DFT results

* In₄NiPd₂ (space group R-3m): HSE12s+SOC calculated band gap 0.0 eV
* Ag₄S₃ (space group I4₁/amd): DFT-PBEsol (remark: doubtful: two programs disagree under PBEsol) formation energy per atom 0.1 eV atom⁻¹
* TiMgSiO₅ (space group Cc): r2SCAN+D3(BJ) (remark: without LO-TO splitting) highest optical phonon frequency at Γ 1016 cm-1
* SnZrS₂Te₂ (space group P3m1): rVV10 (remark: without LO-TO splitting) highest optical phonon frequency at Γ 282 cm-1